Simulation summary

[transition-state theory on r2SCAN+rVV10] amorphous SiO₂ with 4.1 OH/nm², reaction Ru(tmm)(CO)3 → Ru(tmm)(CO)2* + CO (Ru(tmm)(CO)3 = tricarbonyl(trimethylenemethane)ruthenium) at a full inhibitor layer of 2,2,6,6-tetramethyl-3,5-heptanedione (enol) (bound by Hthd + OH* → C11H19O2* + H2O; 1.4 per nm²), 1.45 nm² cell, gas at 10 Pa (remark: not checked against measurements; an unconfirmed saddle; one patch of a glass that a learned potential made; the reference layer relaxed to a lower form; the separated products may be too high; the slab has a lower form; with estimated vibrations): log10(net TOF / s⁻¹) at 150 °C, without competing reactions = -22.3, log10(net TOF / s⁻¹) at 250 °C, without competing reactions = -18.4, log10(net TOF / s⁻¹) at 350 °C, without competing reactions = -15.7
[scalar-relativistic PBE0] isolated neutral Nb–La atom pair, lowest electronic state found, spin-unrestricted (remark: unlike r2SCAN's): number of spin-up minus spin-down electrons with the atoms 1.4 Å apart = 2, number of spin-up minus spin-down electrons with the atoms 1.5 Å apart = 2, number of spin-up minus spin-down electrons with the atoms 1.6 Å apart = 2, number of spin-up minus spin-down electrons with the atoms 1.8 Å apart = 2, number of spin-up minus spin-down electrons with the atoms 2 Å apart = 2
[PBE0-D3(BJ)] gas-phase reaction ZrCp(NMe2)3 + NH3 → Zr(NH2)(NMe2)3 + CpH (remark: not checked against measurements; the barrier from the reactants' complex may be much higher): one-step barrier height in enthalpy at 298 K with respect to the free reactants = 111.2 kJ mol⁻¹, activation entropy at 298 K and 1 bar for a single step, relative to separated reactants = -146 J/(mol K)
[r2SCAN+rVV10] Si(110), with one H on each top Si atom, reaction Si-H* + SiCl4 → Si-Cl* + SiHCl3, 1.25 nm² cell (remark: not checked against measurements): E(adsorbed products) − E(separated reactants) = -0.33 eV, overall energy change of reaction from isolated reactants to isolated products = -0.05 eV, desorption energy of the gaseous by-product = 0.28 eV
[PBEsol on HSE06 geometries] alpha-Al2O3 in R-3c, N on O's site, charge +2, spin 1/2, about C1 symmetry, nucleus: Al with 6 O at 1.84 to 2.04 Å, 2.88 Å from the atom with the most spin: quadrupole coupling constant CQ(²⁷Al) = 5.87 MHz, ∫(ρ↑ − ρ↓) dV over the atom's Voronoi cell = 0.009 electrons
[r2SCAN ΔSCF on r2SCAN+rVV10 geometries] amorphous HfO2 with 6.7 OH per nm², Si atom (bonded to N and 3 C) of intact adsorbed SiMe3(NMe2), coverage 0.84 per nm² (remark: not checked against measurements; one small patch, and a learned potential made the glass): Si 2p3/2 binding energy shift with respect to Si bound to one N and 3 C in gaseous (dimethylamino)trimethylsilane = -0.47 eV, initial-state part of the Si 2p3/2 shift (relative to Si bonded to N and 3 C in gaseous SiMe3(NMe2)) = 0.55 eV, final-state (screening) part of the Si 2p3/2 shift (relative to Si bonded to N and 3 C in gaseous SiMe3(NMe2)) = -1.02 eV
[ωB97M-V//ωB97X-D3(BJ)] gas-phase dissociative ionization e⁻ + SiMe2F → SiMeF + CH3⁺ + 2 e⁻ (remark: not checked against measurements): minimum energy thermochemically required for the reaction at 0 K = 11.95 eV
[rev-vdW-DF2 on r2SCAN+rVV10 geometries] one F atom on free-standing graphene with a six-atom hole (one ring) whose 6 rim atoms each carry one H (remark: r2SCAN+rVV10 missed the one such barrier measured; the top is no saddle, but the path's highest minimum; only between two bound sites, not for getting free; partly strain, at r2SCAN+rVV10's lattice constant): energy barrier from its landing spot through the sheet to the opposite side = 0.00 eV
[LC-ωPBE-D3(BJ)/SMD//B3LYP-D4] bond-breaking attack by aqueous F⁻, with NH₄⁺ present, on the Si–C bond of the low-k SiOCH model cluster Si(OH)₃–CH₃, 3 further explicit waters, etchant at 1 mol/L, its parts already together, an alternative to the lowest path found, dissociative path (remark: this method missed its lab check; rough, as a constrained structure stands in for a saddle): Gibbs free energy barrier at 25 °C (largest rise from the reactants or any preceding minimum) = 200.4 kJ mol⁻¹
[PBE0-D3(BJ)//ωB97X-D3(BJ)] gas-phase ion-pair formation e⁻ + ZrMeCl → ZrCl⁺ + CH3⁻ + e⁻ (remark: not checked against measurements; a ground state's spin is unsure): minimum energy thermochemically required for the reaction at 0 K = 9.73 eV
[DD-PBE0] O₂ interstitial in amorphous Ga-Zn oxide with a cation ratio of Ga:Zn = 1:5, at a site beside a void where it rests at charge 0 as a triplet O2 molecule, with O bonded to no metal, and O bonded to Zn at 2.47 Å (remark: a learned potential made the glass; not checked against measurements, and a related check on crystals missed; one site in one model; includes a lasting rearrangement of the glass): U_eff = -0.14 eV
[LAK + Boltzmann transport with a constant mean free path] Cu3Au-type SnNi₃, r2SCAN structure (remark: the same calculation in r2SCAN missed its lab check; the mean Hall coefficient's sign depends on the scattering that is assumed): ordinary RH at 295 K (low-field limit, negative if electron-like) = 1.18 ×10⁻¹⁰ m³/C
[ωB97M-V//ωB97X-D3(BJ)] the gas-phase abstraction Al(CH3CH(CH3)O)(CH3)2 + CH3 → Al(CH3C(CH3)O)(CH3)2 + CH4: heat of reaction ΔH at 298 K = -53.1 kJ mol⁻¹, Gibbs free energy of reaction at 100 °C and 1 bar = -52.0 kJ mol⁻¹, Gibbs free energy of reaction at 200 °C and 1 bar = -51.6 kJ mol⁻¹, Gibbs free energy of reaction at 300 °C and 1 bar = -51.1 kJ mol⁻¹, Gibbs free energy of reaction at 400 °C and 1 bar = -50.6 kJ mol⁻¹
[r2SCAN + a Boltzmann size-effect model] Zr₂Si in I4/mcm, (100) top surface, current in that plane and perpendicular to [001], single crystal with fully diffuse surfaces (remark: not checked against measurements; its bulk resistivity comes from a calculation that missed its lab check): film resistivity ρ at t = 5 nm, T = 295 K = 55.8 μΩ cm, film resistivity ρ at t = 10 nm, T = 295 K = 44.2 μΩ cm, film resistivity ρ at t = 20 nm, T = 295 K = 37.8 μΩ cm
[r2SCAN ΔSCF on r2SCAN+rVV10 geometries] clean MgO(100) slab, surface Mg atom (bonded to 5 O, and to F of the adsorbate; level with the adsorbate-free surface's top heavy atom; one of 2 alike) beside intact adsorbed CF2, coverage 0.71 per nm² (remark: its lab check passed, but had no case like this; its calibration, in a metal, may not carry over; at best metastable, as a reacted form is lower): binding energy Eb of the magnesium 2p3/2 level with respect to the vacuum level of the surface without adsorbates (calibrated to one measured line) = 54.20 eV
[ωB97M-V//PBE0-D3(BJ)] gas-phase reaction BBr3(CO) → BBr3 + CO (remark: this method missed its lab check): DH_298 (bond dissociation enthalpy) = 1.1 kJ mol⁻¹, reaction Gibbs energy, ΔrG, at T = 298 K and p = 1 bar = -42 kJ mol⁻¹, reaction Gibbs energy, ΔrG, at T = 500 K and p = 1 bar = -73 kJ mol⁻¹, reaction Gibbs energy, ΔrG, at T = 700 K and p = 1 bar = -103 kJ mol⁻¹
[ωB97M-V//ωB97X-D3(BJ)] gaseous GaMe2(OiPr), name: isopropoxodimethylgallium: change in cation energy upon geometry optimization from the neutral structure = -0.80 eV
[scalar-relativistic ωB97M-V] isolated neutral Se–I atom pair, lowest electronic state found, relative to the separate atoms (remark: not checked against measurements): interatomic potential at 0.7 Å = 892.7 eV, interatomic potential at 0.8 Å = 543.5 eV, interatomic potential at 0.9 Å = 336.8 eV, interatomic potential at 1 Å = 216.1 eV, interatomic potential at 1.1 Å = 143.1 eV, interatomic potential at 1.2 Å = 96.38 eV
[PBE0-D3(BJ)/SMD//B3LYP-D4 with no outer waters] reaction [MoF₅(H₂O)]²⁻ + F⁻ ⇌ [MoF₆]³⁻ + H₂O in aqueous solution (remark: the same calculation in ωB97M-V/SMD missed its lab check; the method's mean absolute error on like measurements is 8.8 log units): lg K for complex formation at 25 °C = 7.7
[ωB97X-D3(BJ)] gaseous SiMe4⁺, doublet, cation of: tetramethylsilane: min. Si-C distance (centre to ligand) = 1.837 angstrom, maximum centre-to-ligand Si–C distance = 2.253 angstrom, smallest C–Si–C bond angle = 99 deg, widest angle at silicon between two Si–C bonds = 118 deg
[r²SCAN] fcc-Cu(111)/bcc-W(110) (7 ML)/fcc-Cu(111) junction, listed from the bottom up, matched at 9:7:9 surface cells, strained by up to 1.7%, each crystal's close-packed rows turned from the last one's by 7° then 7°, the two leads twinned (remark: an idealized interface): interfacial separation between W and the underlying Cu = 2.24 angstrom, closest Cu–W contact between the tungsten layer and the copper below it = 2.61 angstrom
[collision theory for hard spheres 5 Å across] the gas-phase ligand exchange Al(CH3)2Cl + AlCl3 → Al(CH3)Cl2 + Al(CH3)Cl2 (remark: not checked against measurements; no saddle was found, and the real rate may be far lower): base-10 logarithm of an upper limit to the limiting high-pressure rate constant k∞ in cm³ molecule⁻¹ s⁻¹ at 100 °C = -9.5, base-10 logarithm of an upper limit to the limiting high-pressure rate constant k∞ in cm³ molecule⁻¹ s⁻¹ at 200 °C = -9.5, base-10 logarithm of an upper limit to the limiting high-pressure rate constant k∞ in cm³ molecule⁻¹ s⁻¹ at 300 °C = -9.4, base-10 logarithm of an upper limit to the limiting high-pressure rate constant k∞ in cm³ molecule⁻¹ s⁻¹ at 400 °C = -9.4
[PBEsol on r2SCAN geometries] Zr in P63/mmc, dissolved Cu (remark: the same calculation in r2SCAN missed its lab check on differences between solutes): equilibrium activation energy for diffusion by the vacancy mechanism, relative to its most stable site = 2.97 eV
[r2SCAN with semicore states] amorphous In-Zn oxide (In:Zn = 1:1), O atom (bonded to 2 In and 1 Zn at 1.93 to 2.10 Å), defect-free, quenched sample 4 (remark: such values missed their lab check; a learned potential made the glass): ¹⁷O quadrupole coupling constant (C_Q) = 4.87 MHz